Calculated properties

py-sc-fermi, on r²SCAN's energies with HSE06's band edges gives monoclinic MgTi2O2(PO4)2 (#14) a Fermi level position above the valence band edge at 300 K of 2.84 eV and a log10 of the dissolved acceptor concentration in cm⁻³ of 17.1.